Calculated properties

formula; system; functional; remark; E_a(molecular desorption, 250 °C) in the Arrhenius rate law [eV]; 150 °C rate constant for desorption as the intact molecule, as log10(k/s⁻¹); 250 °C rate constant for desorption as the intact molecule, as log10(k/s⁻¹); 350 °C rate constant for desorption as the intact molecule, as log10(k/s⁻¹); 450 °C rate constant for desorption as the intact molecule, as log10(k/s⁻¹)
OH-terminated α-cristobalite SiO₂(101) (single silanols, 4.9 OH/nm²); MoOCl4 adsorbed, supercell area of 1.63 nm²; transition-state theory on ωB97M-V//r²SCAN+rVV10; not checked against measurements; 0.86; 7.1; 9.1; 10.4; 11.3